At the r²SCAN ΔSCF on r²SCAN+rVV10 geometries level, an F atom (bonded to 3 W of the surface) of reacted CF2 (split into CF (on W) and F (on W)) on adsorbate-free W(110) (coverage = 0.88/nm2) (remark: not checked against measurements; other products may be lower) shows a core-level F 1s binding-energy shift (relative to F bonded to C in gaseous CF2, after adding the adsorbate-free surface's work function) of -5.70 eV, an initial-state part of the F 1s shift (relative to F bonded to C in gaseous CF2, after adding the adsorbate-free surface's work function) of -1.13 eV and a final-state (screening) part of the F 1s shift (relative to F bonded to C in gaseous CF2, after adding the adsorbate-free surface's work function) of -4.57 eV.
At the HSE06 level, substitutional copper on the gallium site neighboring substitutional tin on the gallium site (Cu_Ga–Sn_Ga) in zinc-blende gallium(III) arsenide (lowest-energy configuration for each charge state) shows a relaxation volume (charge -1, Fermi level at the valence band top) of 6.2 Å³, a relaxation volume (charge -1, Fermi level at the conduction band bottom) of -12.6 Å³, a slope of the formation energy with tensile biaxial strain in the (001) plane (charge -1, Fermi level at the valence band top, minimum over orientations) of -33 meV/%, a slope of the formation energy with tensile biaxial strain in the (001) plane (charge -1, Fermi level at the valence band top, maximum over orientations) of -30 meV/%, a slope of the formation energy with tensile strain under uniaxial stress along [110] (charge -1, Fermi level at the valence band top, minimum over orientations) of -17 meV/% and a slope of the formation energy with tensile strain under uniaxial stress along [110] (charge -1, Fermi level at the valence band top, maximum over orientations) of -15 meV/%.
At the ωB97M-V/SMD//B3LYP-D4 level, the oxidation of the Si-Si bond in the silicon cluster model Si(SiH₃)₃-SiH₃ by aqueous H₂O₂/HF (+3 explicit H2O, [preassociated etchant] = 1 M, stepwise oxidation) (remark: this method missed its lab check) shows a gas-phase electronic part of the Gibbs energy barrier at 25 °C of 126.1 kJ/mol, a continuum solvation part of the Gibbs energy barrier at 25 °C of -57.3 kJ/mol, a zero-point part of the Gibbs energy barrier at 25 °C of 0.5 kJ/mol, a thermal enthalpy part of the Gibbs energy barrier at 25 °C of 4.1 kJ/mol and an entropic (-TΔS) part of the Gibbs energy barrier at 25 °C of 43.9 kJ/mol.
At the harmonic transition-state theory on rev-vdW-DF2 level, the reaction ScBr3* → ScBr2* + Br* on Al/Sc-terminated Al3Sc(111) precovered with 3.4 CH3CH(CH2)CH3 per nm² (1.16 nm² cell) (remark: this method missed its lab check on clean surfaces' barriers; the barrier may be too high, as the path starts above the reactants' lowest state; the saddle has no imaginary mode on a rigid slab; the layer rearranges into a higher form than its reference, and a lower one may exist; any barrier to entering the layer is left out; may be too fast, as any rise to the separated fragments isn't counted) shows a log10 of the reaction probability per collision from the gas (300 °C, if the layer doesn't block it) of -0.1.
According to binary-encounter-Bethe (BEB) theory on G0W0 levels//ωB97X-D3(BJ), gaseous CoCp(CO)(thf) (name: carbonyl(cyclopentadienyl)(tetrahydrofuran)cobalt) (remark: not checked against measurements; a ground state's spin is unsure) has a total electron-impact ionization cross section at 50 eV of 29.9 Å², a total electron-impact ionization cross section at 70 eV of 32.3 Å², a total electron-impact ionization cross section at 100 eV of 32.1 Å², a total electron-impact ionization cross section at 200 eV of 26.7 Å², a total electron-impact ionization cross section at 500 eV of 16.4 Å² and a total electron-impact ionization cross section at 1000 eV of 10.1 Å².
At the PBEsol ΔSCF on r²SCAN+rVV10 geometries level, a C atom (in C2H6N; bonded to 3 H and N; one of 2 alike) of the adsorbed product of the step Hf(NMe2)4 → Hf(NMe2)3* + NMe2* on adsorbate-free Ta(110) (coverage = 0.81/nm2) (remark: its lab check passed, but had no case like this; the product may have lower forms) shows a core-level C 1s binding energy (from the Fermi level, calibrated to one measured line) of 285.39 eV.
According to r²SCAN+rVV10, the band of the Ge-H stretch of GeH bonded to Ge and two Si (one mode per cell) at the reacting site before the step Br* + H* → HBr(g) (at two bonded surface atoms (Ge-Br and Ge-H)) on Si(110) surface with all other sites capped by H (computational cell 1.3 nm² in area) has a mean length of the stretching bonds of 1.538 Å and a Cartesian force constant between the bond's two atoms (along the bond) of 15.1 eV/Å².
At the HISS level, Mo on Al's site near the interface of amorphous Al2O3 on monolayer MoS2 (2.3 Å into the amorphous Al2O3 from interface 1, at a site bonded to 4 O) (remark: one site in one model; includes a wider rearrangement of the stack; not converged with the cell's size; the same calculation in HSE06 missed its lab check) shows an effective correlation energy U (charge +2) of 0.55 eV and an effective correlation energy U (charge +1) of 1.56 eV.
At the HSE06 on r²SCAN geometries level, a Zn atom (neighbours O at 1.92, 1.96, 2.05 and 2.13 Å; nearest metal Zn at 2.59 Å; 3.98 Å from the defect) at interstitial H (charge +1; as a hydroxyl; nearest metals Zn at 2.3 Å, Zn at 2.4 Å, Ga at 2.5 Å, Zn at 2.6 Å and Ga at 2.7 Å) in amorphous multicomponent oxide with In, Ga and Zn cations in a mole ratio of 1:3:6 (remark: such values missed their lab check; a learned potential made the glass; the sign means little, as η is near 1) shows a quadrupole coupling C_Q of ⁶⁷Zn of 22.0 MHz and a field-gradient asymmetry η of 0.99.
At the r²SCAN-D4//ωB97X-D3(BJ) level, the gas-phase ligand exchange TaCp(CO)4 + AlH3 → TaH(CO)4 + AlH2Cp (remark: not checked against measurements) shows a transition-state enthalpy at 298 K (relative to the separated reactants, singlet path, step 1 of 2) of 56.8 kJ/mol.
According to r2SCAN, an O atom (bonded to 3 Ga; 3.46 Å from the defect) at an O vacancy (charge +2; the missing O was bonded to 4 Ga; nearest metals Ga at 2.1 Å, Ga at 2.2 Å, Ga at 2.3 Å, Ga at 2.5 Å and Ga at 3.4 Å) in amorphous Ga₂O₃ (a-Ga₂O₃) (remark: not checked against measurements; a learned potential made the glass; without the cell's charged background, about 0.2 eV higher per unit of positive charge; with the core hole its sign may differ) has an initial-state O 1s binding-energy shift (relative to its element's mean in the defect-free film) of -0.12 eV and an initial-state O 1s binding-energy shift (relative to the same atom without the defect) of 0.18 eV.
At the r2SCAN level, substitutional copper on the aluminum site (Cu_Al) in zinc-blende aluminium arsenide [F-43m] (defect charge of -2) (remark: such values missed their lab check, which had only other elements; one k-point can split like atoms by about 0.3 eV) shows an initial-state Al 2p binding-energy shift from the perfect crystal (mean over 11 atoms 4.0 Å from the defect's centre) of -0.72 eV.